(10-11)-oriented Pt$_3$Te$_2$ surface (R32, no. 155), slab: large; learned potential, on a structure that it relaxed and DFT didn't; E$_{ads}$(O) from an ML potential on its own relaxed geometry without DFT relaxation: 2.22 eV; OH adsorption energy E$_{ads}$ by machine-learned force field (MLFF-optimised geometry, not re-optimised with DFT): 0.92 eV; OOH adsorption energy E$_{ads}$ by machine-learned force field (MLFF-optimised geometry, not re-optimised with DFT): 4.29 eV